Compound	Space group	Functional	Result	expt.
Rb3NiPu2O9	P-3m1, no. 164	r²SCAN+U shifted to the HSE06 gap	no(589 nm) 2.95; nc(589 nm) 2.97	-
C13H15ClN2O6	P21, no. 4	r²SCAN+rVV10 shifted to the HSE06 gap	refractive index along the b axis at 589 nm 1.72; index of refraction at 32° to the a-axis for a wavelength of 589 nm 1.78; principal refractive index at 589 nm (axis inclined 34° to c) 1.90	-
Ag4CuF6	P4/mnc, no. 128	r²SCAN shifted to the HSE06 gap	no(589 nm) 1.84; nc(589 nm) 1.82	-
C2H4CuN8O2	P-1, no. 2	r²SCAN+rVV10 shifted to the HSE06 gap	index of refraction at 45° to the a-axis for a wavelength of 589 nm 1.53; principal refractive index at 589 nm (43° from b) 1.80; principal refractive index at 589 nm (axis inclined 38° to c) 1.88	-
Tl2MnTe3O12	R-3m, no. 166	r²SCAN shifted to the HSE06 gap	no(589 nm) 2.18; nc(589 nm) 2.27	-
Na3LiHf2O6	C2/m, no. 12	r²SCAN shifted to the HSE06 gap	refractive index n for 589 nm light polarised normal to (001) 1.79; refractive index along the b axis at 589 nm 1.86; refractive index for 589 nm light polarised parallel to the a-axis 1.86	-
CsTaS3	Pnma, no. 62	r²SCAN+rVV10 shifted to the HSE06 gap	refractive index for 589 nm light polarised parallel to the a-axis 2.92; refractive index along the b axis at 589 nm 2.54; nc(589 nm) 2.51	-
LiMnBr3	P21/m	r²SCAN+U+rVV10 shifted to the HSE06 gap	principal refractive index at 589 nm (axis inclined 28° to c) 1.91; index of refraction at 29° to the a-axis for a wavelength of 589 nm 1.93; principal refractive index at 589 nm (5° from b) 1.93	-
AgMgHg2F8	P-1, no. 2	r²SCAN shifted to the HSE06 gap	principal refractive index at 589 nm (48° from b) 1.64; principal refractive index at 589 nm (axis inclined 38° to c) 1.77; principal refractive index at 589 nm (44° from b) 1.84	-
Li2SrCoO4	I-42m, no. 121	r²SCAN+U shifted to the HSE06 gap	no(589 nm) 2.13; nc(589 nm) 2.15	-
Tl2CdSnBr6	R3, no. 146	r²SCAN+rVV10 shifted to the HSE06 gap	no(589 nm) 2.39; nc(589 nm) 2.32	-
NaBrF2	P63/mmc, no. 194	r²SCAN shifted to the HSE06 gap	no(589 nm) 1.45; nc(589 nm) 1.91	-
CaAg2SiF8	P2/m	r²SCAN shifted to the HSE06 gap	index of refraction at 43° to the a-axis for a wavelength of 589 nm 1.49; principal refractive index at 589 nm (axis inclined 46° to c) 1.51; refractive index along the b axis at 589 nm 1.53	-
CsRbPb2Bi2	Imm2, no. 44	r²SCAN shifted to the HSE06 gap+SOC	refractive index for 589 nm light polarised parallel to the a-axis 3.15; refractive index along the b axis at 589 nm 2.62; nc(589 nm) 3.00	-
KTbTeSe	R3m	r²SCAN+rVV10 shifted to the HSE06 gap	no(589 nm) 2.74; nc(589 nm) 2.46	-
strontium aluminate	Ama2, no. 40	r²SCAN shifted to the HSE06 gap	refractive index for 589 nm light polarised parallel to the a-axis 1.64; refractive index along the b axis at 589 nm 1.65; nc(589 nm) 1.64	SrAl2O4 (P21): refractive index 1.649 (at 589 nm, least principal value), refractive index 1.663 (at 589 nm, greatest principal value)
SrAgIrF6	P-31c, no. 163	r²SCAN shifted to the HSE06 gap	no(589 nm) 1.74; nc(589 nm) 1.70	-
roubaultite (Cu2U3O8(CO3)2(OH)2·4H2O)	-	r²SCAN+rVV10 shifted to the HSE06 gap	index of refraction at 42° to the a-axis for a wavelength of 589 nm 1.79; principal refractive index at 589 nm (12° from b) 1.80; principal refractive index at 589 nm (axis inclined 44° to c) 1.87	-
AgVOF4	P21/c, no. 14	r²SCAN shifted to the HSE06 gap	principal refractive index at 589 nm (axis inclined 28° to c) 1.90; refractive index along the b axis at 589 nm 2.01; index of refraction at 37° to the a-axis for a wavelength of 589 nm 2.02	-
Ca2BiSbO6	P21/m, no. 11	r²SCAN shifted to the HSE06 gap	refractive index along the b axis at 589 nm 2.18; principal refractive index at 589 nm (axis inclined 39° to c) 2.26; index of refraction at 40° to the a-axis for a wavelength of 589 nm 2.27	-
LiTl2CuSe2	Ibam, no. 72	r²SCAN+rVV10 shifted to the HSE06 gap	refractive index for 589 nm light polarised parallel to the a-axis 4.42; refractive index along the b axis at 589 nm 3.92; nc(589 nm) 4.18	-
NaY2OsO6	P21/c, no. 14	r²SCAN shifted to the HSE06 gap	principal refractive index at 589 nm (axis inclined 10° to c) 2.15; refractive index along the b axis at 589 nm 2.20; refractive index at 589 nm for light polarized almost perpendicular to the bc plane 2.22	-
LaY(PO4)2	P-3m1, no. 164	r²SCAN shifted to the HSE06 gap	no(589 nm) 1.68; nc(589 nm) 1.73	-
Sn2Nb2O7	C2/m, no. 12	r²SCAN shifted to the HSE06 gap	refractive index at 589 nm normal to the bc plane 2.42; refractive index along the b axis at 589 nm 2.56; nc(589 nm) 2.57	-
Ac2CuSnO6	C2/m	r²SCAN shifted to the HSE06 gap	index of refraction at 48° to the a-axis for a wavelength of 589 nm 2.00; principal refractive index at 589 nm (21° from b) 2.08; principal refractive index at 589 nm (axis inclined 26° to c) 2.09	-
thorium tellurite	P21/c, no. 14	r²SCAN shifted to the HSE06 gap	refractive index n for 589 nm light polarised normal to (001) 2.00; refractive index along the b axis at 589 nm 2.07; refractive index for 589 nm light polarised parallel to the a-axis 2.09	-
CsAcTiO4	P21/m	r²SCAN shifted to the HSE06 gap	refractive index along the b axis at 589 nm 1.78; refractive index n for 589 nm light polarised normal to (001) 1.80; refractive index for 589 nm light polarised parallel to the a-axis 1.87	-
Ba7H12F2	P-6, no. 174	r²SCAN shifted to the HSE06 gap	no(589 nm) 1.95; nc(589 nm) 1.90	-
RuBr4	Cmmm	r²SCAN+rVV10 shifted to the HSE06 gap	refractive index for 589 nm light polarised parallel to the a-axis 3.31; refractive index along the b axis at 589 nm 2.63; nc(589 nm) 2.70	-
K2BaRhO4	I-4m2, no. 119	r²SCAN shifted to the HSE06 gap	no(589 nm) 2.41; nc(589 nm) 1.86	-
Fr2HfTe3O12	R-3m, no. 166	r²SCAN shifted to the HSE06 gap	no(589 nm) 1.92; nc(589 nm) 1.96	-
C16H13N3O	Pc, no. 7	r²SCAN+rVV10 shifted to the HSE06 gap	refractive index along the b axis at 589 nm 1.84; principal refractive index at 589 nm (axis inclined 22° to c) 1.86; index of refraction at 15° to the a-axis for a wavelength of 589 nm 2.10	-